With GGA-PBEsol, we obtain for MgGeN2 [P21/c] (+2% biaxial strain in the (010) plane, other dimensions held) a mean nearest-neighbor separation of 1.937 Å, a shortest N nearest-neighbour distance of 1.899 Å and a maximum first-shell N–neighbour separation r$_{max}$ of 2.171 Å.